When orthorhombic ScGe (Cmcm, no. 63) is calculated with GAM, the density of states within about 0.2 eV of the Fermi level is 0.494 states/eV per atom and the mean Fermi velocity is 4.997 10⁵ m/s.
We ran DFT-r2SCAN on tetragonal In2BC2 (I4/mmm, no. 139) and found that its density of states within about 0.2 eV of the Fermi level is 0.122 states/eV per atom.
We ran vdW-DF-cx on trigonal Cd2NaCsSb2 (P-3m1, no. 164) and found that its density of states within about 0.2 eV of the Fermi level is 0.067 states/eV per atom.
We ran DFT-HSE06 on orthorhombic NbTa2AsP2 (Amm2, no. 38) and found that its density of states within about 0.2 eV of the Fermi level is 0.128 states/eV per atom.
We ran HSE03+SOC on rhombohedral NiMo3Ta2 (R-3m, no. 166) and found that its density of states within about 0.2 eV of the Fermi level is 0.983 states/eV per atom.
We ran r2SCAN+SOC on rhombohedral ZnPt3CaSr (R3m, no. 160) (-0.75% [1-100] uniaxial strain) and found that its density of states within about 0.2 eV of the Fermi level is 0.281 states/eV per atom, its energy relative to the unstrained cell is 0.556 meV/atom and its uniaxial stress, positive in tension is -1.264 GPa.
We ran optB86b-vdW on rhombohedral PbSi3CGe3 (R3m, no. 160) and found that its density of states within about 0.2 eV of the Fermi level is 0.051 states/eV per atom.
We ran optB86b-vdW on monoclinic Bi2Au2Ba (P21/m, no. 11) (same cell size and shape as BaAu2Sb2) and found that its density of states within about 0.2 eV of the Fermi level is 0.321 states/eV per atom.
When orthorhombic VWTa2C4 (Cmmm, no. 65) is calculated with DFT-PBEsol, the density of states within about 0.2 eV of the Fermi level is 0.431 states/eV per atom, the shear modulus (Hill average) is 225.5 GPa, the Young's modulus (Hill average) is 555.3 GPa, the Poisson's ratio (Hill average) is 0.231, the longitudinal speed of sound in a polycrystal is 7.041 km/s and the transverse speed of sound in a polycrystal is 4.164 km/s.
When Ta2HfMoP4 (P3m1) is calculated with DFT-r2SCAN, the density of states within about 0.2 eV of the Fermi level is 0.250 states/eV per atom.
We ran LDA (VWN) on tetragonal Sc2LaSi3 (P4/mmm, no. 123) and found that its density of states within about 0.2 eV of the Fermi level is 0.866 states/eV per atom.
When rhombohedral Lu2SbTe (R3m, no. 160) (same cell size and shape as Y2SbTe) is calculated with LDA (VWN), the density of states within about 0.2 eV of the Fermi level is 0.616 states/eV per atom and the mean Fermi velocity is 3.406 10⁵ m/s.
When monoclinic Ta4W5 (C2/m, no. 12) is calculated with DFT-HSE06, the density of states within about 0.2 eV of the Fermi level is 0.496 states/eV per atom.
We ran DFT-r2SCAN on Li2BaMg2Ga2 (R-3m) (on the lattice of Li2BaMg2Si2) and found that its density of states within about 0.2 eV of the Fermi level is 0.647 states/eV per atom.
We ran DFT (LDA) on hexagonal AlAuZr (P63/mmc, no. 194) and found that its density of states within about 0.2 eV of the Fermi level is 0.805 states/eV per atom.
We ran DFT-r2SCAN on trigonal ZrHf2Se2Te4 (P3m1, no. 156) (-1.6% [11-20] uniaxial strain) and found that its density of states within about 0.2 eV of the Fermi level is 0.163 states/eV per atom.
When rhombohedral InNi2Ba2 (R-3m, no. 166) is calculated with DFT-PBEsol, the density of states within about 0.2 eV of the Fermi level is 0.967 states/eV per atom, the elastic constant C11 is 64.11 GPa, the elastic constant C12 is 32.13 GPa, the elastic constant C13 is 3.56 GPa, the elastic constant C33 is 21.58 GPa and the elastic constant C44 is -5.15 GPa.
We ran BLYP on Mo3W5 (Pmm2) (on the lattice of Nb3W5) and found that its density of states within about 0.2 eV of the Fermi level is 0.440 states/eV per atom.
We ran WC on tetragonal VGe2 (I4/mmm, no. 139) ([001], [110] shear strain component = +3.6%) and found that its density of states within about 0.2 eV of the Fermi level is 0.439 states/eV per atom and its mean Fermi velocity is 4.736 10⁵ m/s.
When tetragonal PdAlSrGe2 (I-4m2, no. 119) is calculated with DFT-r2SCAN, the density of states within about 0.2 eV of the Fermi level is 0.228 states/eV per atom, the Drude plasma energy (mean over directions) is 4.310 eV, the Drude plasma energy (in the basal plane) is 4.666 eV, the Drude plasma energy (along c) is 3.491 eV, the resistivity times mean free path, ρλ (mean over directions) is 21.33 10⁻¹⁶ Ω m² and the resistivity times mean free path, ρλ (in the basal plane) is 18.66 10⁻¹⁶ Ω m².
We ran DFT-HSE06 on rhombohedral Pd3Si2 (R-3m, no. 166) ((0001) in-plane biaxial strain of -2.4%) and found that its density of states within about 0.2 eV of the Fermi level is 0.315 states/eV per atom and its mean in-plane stress, positive in tension is -6.770 GPa.
When rhombohedral Sb ((11-20) in-plane biaxial strain of +1%) is calculated with DFT-PBEsol (remark: doubtful: the k-mesh, or the interpolation on it, may be too coarse), the density of states within about 0.2 eV of the Fermi level is 0.072 states/eV per atom.
We ran sX-LDA on orthorhombic Zr3Y (Pmm2, no. 25) (remark: doubtful: the average over energy may be far from the value at the Fermi level itself, and can even change the other way) and found that its density of states within about 0.2 eV of the Fermi level is 0.723 states/eV per atom and its mean Fermi velocity is 3.118 10⁵ m/s.
When tetragonal ZnCu2AsS4 (I-42m, no. 121) is calculated with r2SCAN+SOC, the density of states within about 0.2 eV of the Fermi level is 0.376 states/eV per atom.
When trigonal CuIn2Pt3 (P-3m1, no. 164) is calculated with r2SCAN+SOC, the density of states within about 0.2 eV of the Fermi level is 0.383 states/eV per atom.
We ran DFT-PBEsol on Ti4TaV3Mn2 (Amm2) (+1% uniaxial strain along [100]) and found that its density of states within about 0.2 eV of the Fermi level is 1.491 states/eV per atom.
When hexagonal SnGe (P-6m2, no. 187) (uniaxial [0001] strain of -3%, laterally clamped) is calculated with DFT-PBEsol, the density of states within about 0.2 eV of the Fermi level is 0.055 states/eV per atom, the energy relative to the unstrained cell is 10.59 meV/atom and the uniaxial stress, positive in tension is -3.883 GPa.
When trigonal Ge5C (P3m1, no. 156) is calculated with WC, the density of states within about 0.2 eV of the Fermi level is 0.105 states/eV per atom.
We ran AM05 on rhombohedral SnInRhBa (R3m, no. 160) and found that its density of states within about 0.2 eV of the Fermi level is 0.650 states/eV per atom and its mean Fermi velocity is 4.544 10⁵ m/s.
We ran DFT-PBEsol on hexagonal Sc2AsS (P63/mmc, no. 194) and found that its density of states within about 0.2 eV of the Fermi level is 0.436 states/eV per atom, its shear modulus (Hill average) is 63.77 GPa, its Young's modulus (Hill average) is 157.2 GPa, its elastic constant C11 is 164.5 GPa, its elastic constant C12 is 54.38 GPa and its elastic constant C13 is 64.93 GPa.
We ran DFT-HSE06 on Zn7P (Fm-3m) and found that its density of states within about 0.2 eV of the Fermi level is 0.270 states/eV per atom.
We ran optB88-vdW on ScNb3Zr2 (P-62m) and found that its density of states within about 0.2 eV of the Fermi level is 1.284 states/eV per atom.